At the rev-vdW-DF2 level, Al(C$_{2}$H$_{5}$)Cl* on γ-TiAl(110) with Al termination shows a length of the Al–Cl bond in the adsorbed state of 2.44 Å. According to rev-vdW-DF2, Al(N(CH$_{3}$)$_{2}$)2Cl* on Al$_{3}$Sc(111) with mixed Al/Sc termination has a length of the Al–Cl bond in the adsorbed state of 2.16 Å.